Computed values

When Ta3MoS7Se (space group R3m) is calculated with LDA, the D(E) averaged from about 0.4 eV below to about 0.4 eV above E_F is 0.517 states/eV per atom.
We ran HSE06 on NiTa2F12 (space group P-1) and found that its largest on-site spin moment is 1.811 Bohr magnetons.
When the (100) surface of Ca2Cu3O5 (space group Cmmm) (3.8 Å film) is calculated with PBEsol, the electron work function is 4.71 eV.
We ran r2SCAN on Y2Pd6B (space group R-3m) and found that its volume per atom is 16.2 Å^3/atom.
We ran HSE03 on a (11-20) film of Mg2PbS3 (about 8 Å thick (on the ordered crystal's own axes), with Sn for the outermost Pb) and found that its electron affinity χ is 3.29 eV.
We ran HSE06 on Cl_F (site 1 of 2) in Li5HF4 (space group R-3m) (1 in 16) and found that its calculated maximum gap around the Fermi energy is 6.197 eV and its calculated E_gap (HOMO-LUMO) is 6.197 eV.
When the (001) surface of Ba3SiO (space group Pnma) (3.7 Å film) is calculated with PET-OMat-S (machine-learned potential), the E_surf is 0.41 J/m^2.
When Ag_Rh (next to 6 Lu and 3 Sn) in LuRhSn (space group P31m) (1 in 9) is calculated with HSE06 (remark: doubtful: it includes the strain energy of another functional's geometry), the substitutional energy is 1.09 eV.
When the (001) TaW3Si8 surface (space group C2/m) (7.9 Å film) is calculated with r2SCAN, the D(E) averaged from about 0.2 eV below to about 0.2 eV above E_F is 0.422 states/eV per atom.
We ran LAK on the (110) Sr2PtH6 surface (space group Cmce) (10.3 Å film) (remark: doubtful: it includes the strain energy of another functional's geometry) and found that its E_surf is 0.61 J/m^2.
When Bi_Pd^{0} (site 5 of 5) in Pd14AuBi (space group P4/mmm) (32-atom cell, from the pure elements) is calculated with r²SCAN+SOC (remark: doubtful: it includes the strain energy of another functional's geometry), the energy of formation is -0.40 eV.
We ran r2SCAN on SrAlSiH (space group P3m1) and found that its volume per atom is 19.1 Å^3/atom.
We ran HSE06 on a neutral Zn vacancy (8-fold site) in Ca2Pt4Zn3Sn (space group P-4m2) (30-atom cell, from the pure elements) (remark: doubtful: it includes the strain energy of another functional's geometry) and found that its energy of formation is 1.28 eV.
We ran r²SCAN+rVV10 on a neutral F interstitial in In2Ga2PAs3 (space group Pm) (32-atom cell, from the pure elements) (remark: doubtful: it includes the strain energy of another functional's geometry) and found that its energy of formation is -2.25 eV.
We ran evGW0@r²SCAN on V_Se^{0} (site 1 of 2) in Cu2ZnSiSSe3 (space group P1) (40-atom cell) and found that its calculated E_gap (HOMO-LUMO) is 0.960 eV.
We ran r2SCAN on Ca_Ga in wolframite-type gallium tantalate (1 in 4) and found that its total spin moment m_s of the cell is 1 Bohr magnetons and its largest on-site spin moment is 0.172 Bohr magnetons.